Calculated properties

Formula	Space group	Functional	Remark	Highest phonon wavenumber at q = 0 (without LO–TO splitting) [cm-1]
CoNiGeSi3	R3m, No. 160	PBEsol	without LO-TO splitting	375
ZnZrPd2	P6_3/mmc, No. 194	PET-OMAD-S (machine-learned potential)	without LO-TO splitting	220
MgCd3Se2Te2	P3m1	PET-OMat-S (machine-learned potential)	without LO-TO splitting	261
Ga2AlAs3	C222, No. 21	GAM	without LO-TO splitting	334